DFT results

When indium vacancy with 2 incorporated hydrogen atoms near the interface of amorphous HfO2 on amorphous In2O3 (0.8 Å into the amorphous In2O3 from interface 1) is calculated with HISS (remark: one site in one model; a metastable level in HSE06; the glass itself may hold the carrier; involves a charge at which the stack's own anions bond to each other; the same calculation in HSE06 missed its lab check), the (+1/0) charge transition level above the VBM of amorphous In2O3 is 1.99 eV.